First-principles data

formula  symmetry  system  functional  result
LiBGeO4  I-4  -1.2% biaxial strain in the (001) plane  DFT (PBEsol)  lowest zone-center optical phonon frequency (negative if imaginary) 230.8 cm^-1
ordered Si0.5Sn0.5  Fm-3m  -  DFT (r2SCAN)  atomic volume 22 Å³ per atom
Ta2Nb2CN3  P3m1  +1.5% biaxial strain in the (0001) plane, other dimensions held  DFT (PBE)  near-Fermi-level density of states (DOS, window half-width ≈ 0.2 eV) 0.276 states/eV per atom; strain energy 11.29 meV per atom; average in-plane stress (tensile positive) 11.02 GPa
K2SnWO6  Fm-3m  -  LAK  atomic volume 13 Å³ per atom